Formula	Symmetry	System	Method	Remark	Result
interstitial C near the interface of SiO2 on 4H-SiC(1-100)	-	1.0 Å into the amorphous SiO2 from interface 1, bonded to 1 C + 1 O at charge +2, bonded to 1 O at charge -2	HSE06	one site in one model; its rebonding leaves an atom further out short of a bond	net spin magnetic moment in charge state 0 0.00 μB; shortest bond length of the C atom, to O, charge state 0 1.133 Å; Q(C) from IAO analysis, charge state 0 0.55 e
o-Hf₀.₅Zr₀.₅O₂(100) on a-SiO₂	-	Hf atom (bonded to 6 O at 1.99 to 2.31 Å; 5.5 Å from the defect's centre; 1.4 Å into the orthorhombic Hf0.5Zr0.5O2 from the interface) at an O vacancy with added 2 H (charge +4; 0.4 Å into the amorphous SiO2 from the interface) in a stack	HSE06 ΔSCF	atoms' shifts narrowly missed their lab check; one small model of the interface; the alloy is an ordered stand-in; the passivant doesn't stay bonded at the defect; the frozen core made Hf's shifts 21% too large in test molecules	Hf 4f BE shift vs. the same atom without the defect 1.03 eV
GaN (wurtzite), Nd content 25% of cation sites	-	zero pressure, single Ga₃₆Nd₁₂N₄₈ SQS realization, uniform (no nucleation or domain walls) switching through the layered hexagonal structure	HSE06 on r2SCAN+rVV10 geometries	not checked against measurements	ferroelectric switching barrier 360.3 meV per formula unit
zinc-blende GaP	F4̄3m	Ti_Ga center, charge 0, spin 1/2, about D2 symmetry, nucleus: P with 4 Ga at 2.36 Å, 5.96 Å from the atom with the most spin, mean of 4 alike	DD-PBE0 on HSE06 geometries	the isotropic part lacks core polarization	A_iso(³¹P) -1.84 MHz; dipolar ³¹P hyperfine coupling T (A∥ = A_iso + 2T) -0.50 MHz
a single Zr adatom on Pt(111)	-	-	r2SCAN+rVV10	this method missed its lab check on barriers; the program warned about an electronic state	hopping barrier along the easiest diffusion direction 0.189 eV
bare zinc-blende ZnS(110)	-	surface Zn atom (bonded to 3 S, and to O of the adsorbate; 0.3 Å below the adsorbate-free surface's top heavy atom) beside intact adsorbed acetylacetone (enol), θ = 0.82 nm⁻²	HSE06 ΔSCF on r2SCAN+rVV10 geometries	its lab check passed, but had no case like this; its calibration, in a metal, may not carry over	Zn 2p3/2 core-level binding energy (CLBE, from the surface's pre-adsorption vacuum level, aligned to one measured peak) 1027.30 eV
amorphous In-Zn oxide (In:Zn = 1:1)	-	In atom (bonded to 5 O and 1 H; to 6 O without the defect; 1.95 Å from the defect) at an O vacancy holding two H (charge 0; as two H on metals; the missing O was bonded to 3 In; nearest metals In at 1.9 Å, In at 2.3 Å, In at 2.4 Å, Zn at 3.2 Å and Zn at 3.3 Å)	LAK on r2SCAN geometries	such values missed their lab check, which had only other elements; a learned potential made the glass; includes a lasting rearrangement of the glass	¹¹⁵In C_Q 96 MHz
amorphous In-Zn-O with In:Zn = 1:2	-	O atom (of a hydroxyl; neighbours Zn at 1.89 Å (which has 4 O), Zn at 1.94 Å (4 O), Zn at 2.05 Å (4 O); H at 1.060 Å; 1.06 Å from the defect) at interstitial H (charge +1; as a hydroxyl; nearest metals Zn at 2.4 Å, Zn at 2.4 Å, Zn at 2.5 Å, Zn at 2.6 Å and In at 2.6 Å), spectrum broadened by 1 eV, photon energies calibrated using the experimental ZnO peak	LAK with a full core hole on r2SCAN geometries	not checked against measurements; a learned potential made the glass	σ_peak (O K-edge absorption, 1st of 3 peaks) 1.04 Mb; σ_abs at O K-edge peak 2 of 3 1.39 Mb; O K-edge XANES peak cross-section (peak 3 of 3) 0.49 Mb
SiO₂(101) (α-cristobalite, single SiOH: 4.9 nm⁻²)	-	C atom (in C7H9MgO3; bonded to H, 2 C and Mg) of the adsorbed product of the step O-Mg(EtCp)* + O3 → O-Mg(EtCpO3)* (earlier: Mg(EtCp)2 binds at O-H and loses EtCp as EtCpH), θ = 0.61 nm⁻²	PBEsol ΔSCF on r2SCAN+rVV10 geometries	not checked against measurements; the product may have lower forms	core-level C 1s binding-energy shift (relative to C bonded to H, 2 C and Mg in gaseous Mg(EtCp)2, C-C 1.42 Å, C-Mg 2.32 Å) -0.87 eV
intermediate of the gas-phase ligand exchange Nb((CH3)3CN)(N(CH3)2)3 + AlH(CH3)2 → NbH((CH3)3CN)(N(CH3)2)2 + Al(N(CH3)2)(CH3)2	-	2S+1 = 1, both reactant-side and product-side bonds present	ωB97X-D3(BJ)	-	Al–N distance (bond formed in the reaction) 1.94 Å; Al-N MBO (bond formed on reaction) 0.58
Cp2Ru on a clean Ru(101̄0) surface	-	coverage 1.09 per nm², reacted: split into RuC10H9 (on Ru) and H (on Ru), 4 Ru-C and 1 C-H bonds opened	rev-vdW-DF2	the same calculation in r2SCAN+rVV10 missed its lab check; other products may be lower	adsorption energy of the reacted state relative to the gas-phase molecule (negative if exothermic) -3.97 eV
H-occupied O vacancy in amorphous Sn-Zn oxide with Sn:Zn = 2:1	-	averaged over sites, EF = CBM, ½O₂ and ½H₂ references	HSE06 (relaxed in HSE06)	a learned potential made the glass; not checked against measurements	formation energy in charge state +1 2.77 eV
Ge	Fd3̄m	C_Ge at the perfect screw dislocation, Burgers vector 1/2⟨110⟩, line along ⟨110⟩, core structure: glide set, reconstructed with a double period, one defect per 16.1 Å of line	r2SCAN	this method missed its lab check in Si	binding energy to the dislocation (positive = attractive) at a Fermi level 0.05 eV above the VBM 0.28 eV; binding energy to the dislocation (positive = attractive) at a Fermi level 0.15 eV above the VBM 0.28 eV
reaction Rh(cod)(Cp)* + O* → Rh(cyclo[CCHCHCHCH])(cod)* + OH* on Rh(100)	-	cod: 1,5-cyclooctadiene	harmonic transition-state theory on optB88-vdW//rev-vdW-DF2	the same calculation in rev-vdW-DF2 missed its lab check on barriers; an adsorbate's ring lies on the surface, and has nearly left its metal	base-10 logarithm of the per-site reverse rate constant in s⁻¹ at 300 °C and unit coverages -13.7
rhombohedral AlLaO₃	-	Ca_La center, total magnetization (μB): 2 for q = +1, 1 for q = 0	HSE06	-	ΔQ (+1/0) 2.36 amu^½ Å; maximum atomic displacement between charge states +1 and 0 0.16 Å
dissociation of adsorbed CH₃CNCH₂ into adsorbed CH₃C and CH₂N on the (101) surface of θ-CuAl₂, Al/Cu-terminated	-	-	harmonic transition-state theory on r2SCAN+rVV10//rev-vdW-DF2	the same calculation in rev-vdW-DF2 missed its lab check on barriers; a lower minimum than the products' lies just after the saddle	base-10 logarithm of the per-site reverse rate constant in s⁻¹ at 300 °C and unit coverages 3.3
bare Si₀.₅Ge₀.₅(100) with buckled dimers (p(2×2))	-	etch step CH3F(g) → CH3 (on 1 Ge) + F (on 1 Si) (CH3F breaking its C-F bond), A_cell = 1.22 nm²	r2SCAN+rVV10	its k-points omit Γ, so the gap may be too wide; one random arrangement of the alloy	E_HOMO (slab, before reaction, vs. vacuum) -5.29 eV; lowest unoccupied level of the slab relative to the vacuum level before reaction -4.72 eV
reaction Rh(CO)* → Rh* + CO* on Si-terminated MnP-type RhSi(011) (axes b < a < c) precovered with 15.2 Si per nm²	-	slab cell with a surface area of 1.58 nm²	optB88-vdW//rev-vdW-DF2	this method puts whole depositions too far uphill; the surface itself rearranges	energy of reaction with all species adsorbed separately 0.97 eV
reaction Ir(cod)(Cp)* → Ir(Cp)* + cod* on Ir(111) precovered with 5.6 CO per nm²	-	1.61 nm² cell, cod: 1,5-cyclooctadiene	rev-vdW-DF2	the barrier may be too high, as the path starts above the reactants' lowest state; DFT didn't follow the whole path	Ir-C bond length in the transition state (breaking bond) 2.27 Å; abs(ν_imag) at the TS, rigid slab 159 cm-1; net Bader charge of the adsorbate at the transition state 0.67 e; ZPE correction to Ea,fwd -0.16 eV
V_Si(H)_4 complex in the near-interface region of Si₃N₄ on Si(001)	-	at a depth of 3.8 Å in the Si from interface 1	HSE06	one site in one model; the defect moves or rebonds away from this site; includes a wider rearrangement of the stack; the carrier is trapped on other atoms nearby; not checked against measurements	defect passivation energy with chemical potentials set by H₂ molecules (Fermi energy at Si midgap, negative if exothermic) -2.81 eV
the first intermediate in the aqueous cleavage of the Si-C bond of Si(OH)2F-CH2SiH3 (a cluster model of SiC or SiCO) by NH2O⁻	-	3 further explicit waters, etchant at 1 mol/L, associative path; at this point: adduct	ωB97M-V/SMD//B3LYP-D4	-	Wiberg bond index of the Si–C bond to the leaving group 0.72; charge of the central Si in Knizia's intrinsic atomic orbital scheme 1.82 e; partial charge on the leaving carbon from intrinsic atomic orbital analysis -1.12 e
elementary step *CH₂C(CH₂)NH₂ → *CH₂C(CH₂)NH + *H on the Ni/Si-terminated (010) facet of NiSi in the cell setting with b < a < c	-	-	RPBE//rev-vdW-DF2	not checked against measurements	energy of reaction with all species adsorbed separately -0.17 eV
3C-SiC(001)-2×1 with H on all other surface sites	-	reaction CH3* + H* → CH4(g) (recombinative desorption) at the two atoms of one dimer (Si-CH3 and Si-H), in-plane supercell area 1.52 nm²	transition-state theory on rev-vdW-DF2//r2SCAN+rVV10	r2SCAN+rVV10 missed its lab check on barriers; a higher saddle may lie on the way; other bonds change too	log k (base 10, s⁻¹), 1100 °C 1.9; log k (base 10, s⁻¹), 1350 °C 3.8; log k (base 10, s⁻¹), 1600 °C 5.2
hydroxylated wurtzite ZnO(0001), with 5.6 bridging OH per nm²	-	surface Zn atom (bonded to 3 O, and to S of the adsorbate; 1.2 Å below the adsorbate-free surface's top heavy atom) beside the adsorbed product of the step OH* + H2S → SH* + H2O, coverage 0.92 per nm²	r2SCAN ΔSCF on r2SCAN+rVV10 geometries	its lab check passed, but had no case like this; the slab has an unscreened polarization field; the product may have lower forms	final-state contribution to the Zn 2p3/2 core-level shift relative to the substrate peak -0.16 eV
Si–Si cleavage step in silicon wet etching by aqueous OH⁻ with N(CH₃)₄⁺ (cluster model SiHF₂-SiH₃)	-	3 additional explicit water molecules, 1 M preassociated etchant, associative pathway	ωB97M-V/SMD//B3LYP-D4	this method missed its lab check	gas-phase electronic contribution to the activation free energy at 25 °C 39.8 kJ mol⁻¹; continuum solvation correction ΔΔG_solv to the free-energy barrier at 25 °C 25.2 kJ mol⁻¹; zero-point energy contribution to the Gibbs free energy of activation at 25 °C -9.1 kJ mol⁻¹; thermal enthalpy part of the Gibbs energy barrier at 25 °C 2.0 kJ mol⁻¹; −TΔS‡ at 25 °C -6.5 kJ mol⁻¹
WN (tungsten nitride)	Pm3̄m	Arᵢ center, Ar replaces N and the displaced N goes off-lattice (lowest-energy site), 4 W/9 N neighbours, vs. Ar gas	r2SCAN+rVV10 on rescaled r2SCAN geometries	not checked against measurements; the lowest interstitial has a host atom off its site, which may take a high barrier to reach; in the undisturbed crystal it would dissolve less, bind to vacancies much more strongly and perhaps move faster; the small cell strains the interstitial, raising its energy	energy of solution ΔE_sol (ZPE not included) 9.02 eV; ZPE-corrected solution energy (ZPE from r2SCAN) 9.07 eV
zinc-blende InP	F-43m	N on P's site next to interstitial H, charge 0, spin 1/2, about C3v symmetry, nucleus: In with 4 P at 2.55 to 2.56 Å, 4.07 Å from the atom with the most spin, mean of 3 alike	HSE06	the isotropic part lacks core polarization	¹¹⁵In hyperfine A-tensor eigenvalue with the smallest absolute value 152 MHz; ¹¹⁵In A-tensor principal component (middle in magnitude) 154 MHz; ¹¹⁵In HFC tensor principal value of greatest magnitude 173 MHz
(CH₃)₂NNH₂* → CH₃N(CH₂)NH₂* + H* on Mo(110) already carrying 5.3 × 10¹⁴ I adatoms/cm²	-	slab cell with a surface area of 1.12 nm²	rev-vdW-DF2	this method missed its lab check on clean surfaces' barriers; the barrier may be too high, as the path starts above the reactants' lowest state	energy barrier for the surface reaction from the adsorbed initial state 0.86 eV; TS energy shift, covered minus clean surface, gas-referenced 1.19 eV
C2H5SH(ads) on clean Re(0001)	-	molecular adsorbate, areal density 0.95 nm⁻²	r2SCAN+rVV10	this method missed its lab check; at best metastable, as a reacted form is lower in r2SCAN+rVV10	adsorption energy, negative when adsorption is favourable -1.90 eV
diffusion of the O self-interstitial in bulk monoclinic HfO2	-	with charge -2	DD-PBE0	the same calculation in r2SCAN missed its lab check; no finite-size charge correction	diffusion barrier 0.24 eV
the first transition state in the aqueous cleavage of the Si-O bond of Si(OH)2F-OSiH3 (a cluster model of SiO2) by F⁻	-	6 further explicit waters, etchant at 1 mol/L, associative path; at this point: Si-F forms	ωB97M-V/SMD//B3LYP-D4	-	Wiberg bond index of the Si–O bond to the leaving group 0.73; charge of the central Si in Knizia's intrinsic atomic orbital scheme 1.96 e; partial charge on the leaving oxygen from intrinsic atomic orbital analysis -1.02 e; Wiberg index for the partially formed Si-F bond 0.17
Cl-covered In₀.₅Ga₀.₅As(110) at a coverage of 4.1 Cl atoms/nm², starting from the clean surface	-	removal of one surface atom as GaCl3(g), 1.46 nm² slab cell	HSE06//r2SCAN+rVV10	not checked against measurements; a rebuilt layer, which a real surface needn't reach; an upper bound; the alloy is an ordered stand-in	lowest removal energy found among the sites, with any ligands supplied by the surface 1.83 eV